First-principles data

formula & symmetry & system & functional & remark & result & experiment \\
\hline
GdY3Cu2O8 & Amm2 & - & MACE-MPA-0 (machine-learned potential) & - & E_f -2.80 eV atom⁻¹ & - \\
Ta2WN3 & P-6m2 & - & HSE06 & doubtful: it includes the strain energy of another functional's geometry & E_f -0.84 eV atom⁻¹ & - \\
BaMg2Ag4Zn & R-3m & neutral Ba interstitial, 32-atom cell, from the pure elements & PBEsol & - & E_f 1.66 eV & - \\
Ni5CuGe2 & Pbam & neutral Ni-on-Cu antisite, 32-atom cell & vdW-DF2 & - & near-Fermi-level density of states (DOS, window half-width ≈ 0.4 eV) 0.487 states/eV per atom & - \\
W2Mo5 & I4/mmm & neutral Mo-site vacancy (next to 4 Mo and 4 W), 35-atom cell, W-rich & r2SCAN & - & E_f 3.42 eV & - \\
HfZrN2(11-20) surface & P63/mmc & 4.8 Å film & PBEsol & - & theoretical band gap Eg 0.00 eV & - \\
CaZn4Al2(101) surface & I4/mmm & 8.2 Å film & HSE06 & - & theoretical band gap Eg 0.00 eV & - \\
U2O2Cl5 & Cmmm & - & PBEsol & - & magnetic moment per atom 0.33 Bohr magnetons per atom & - \\
PdTe(11-20) surface & R3m & 22.1 Å film & r2SCAN & - & theoretical band gap Eg 0.00 eV & bulk PdTe (NiAs type, P63/mmc): band gap = 0 eV (a metal, no gap) \\
NbPd7(100) surface & I4/mmm & 5.9 Å film & HSE06 & - & near-Fermi-level density of states (DOS, window half-width ≈ 0.2 eV) 0.474 states/eV per atom & - \\
L10 FeNi(110) surface & - & 5.2 Å film & PBEsol & - & magnetic moment per atom 1.73 Bohr magnetons per atom & - \\
CoNi2 & - & (001) surface slab, about 10 Å thick, with Ru for the outermost Ni & HSE06 & - & E_vac − EF 4.87 eV & - \\
Fe2Rh8Zn2SnPb3 & I4/mmm & - & MACE-MPA-0 (machine-learned potential) & - & cell volume per atom 15.9 Å^3/atom & - \\
MoTlOI4 & C2 & - & HISS & not the ground state & theoretical band gap Eg 1.30 eV & - \\
V2TiGa2 & P4/mbm & - & r2SCAN & - & E_f -0.27 eV atom⁻¹ & - \\
CaO4Cl2 & Ccce & 2D slab, 2 layers & LDA & - & CBM depth below vacuum 2.03 eV & - \\